Simulation summary

crystal & space group & system & functional & average transverse strain [%] \\
\hline
wurtzite AlN & P6$_3$mc, #186 & +1% uniaxial deformation along [0001] & DFT (r2SCAN) & -0.184 \\